Mg2N4SiSn (Ama2, No. 40) by PET-OMat-S+D3(BJ) (machine-learned potential) -> shear modulus (Hill average) 74.89 GPa, Young's modulus (Hill average) 191.8 GPa, highest zone-centre vibration of the computed cell 894.4 cm⁻¹, energy relative to the I-4 order 57.28 meV/atom
GeN4Sn2 (P2_1/m, No. 11) by PET-MAD-S 1.6 (machine-learned potential) -> shear modulus (Hill average) 42.51 GPa, Young's modulus (Hill average) 115.6 GPa, Poisson's ratio (Hill average) 0.360, Vickers hardness (empirical estimate) 6.419 GPa, longitudinal speed of sound in a polycrystal 5.848 km/s, transverse speed of sound in a polycrystal 2.733 km/s
Al9EuPdRh (P-6m2, No. 187) by SevenNet-l3i5 (machine-learned potential) -> shear modulus (Hill average) 21.30 GPa, Young's modulus (Hill average) 58.69 GPa, elastic constant C11 130.0 GPa, elastic constant C12 93.02 GPa, elastic constant C13 66.78 GPa, elastic constant C33 73.64 GPa
CN2NbTa2 (Pm, No. 6) by MACE-MPA-0 (machine-learned potential) -> shear modulus (Hill average) 83.11 GPa, Young's modulus (Hill average) 226.2 GPa, Poisson's ratio (Hill average) 0.361, longitudinal speed of sound in a polycrystal 5.708 km/s, transverse speed of sound in a polycrystal 2.662 km/s, elastic Debye temperature 393.4 K